Calculated properties

## rhombohedral MgRh₂Bi₄ in R-3m, #166, silver substitutional on magnesium (Ag_Mg), 1/4 substitution
rev-vdW-DF2 results
remark: doubtful: it includes the strain energy of another functional's geometry
substitution energy: 0.95 eV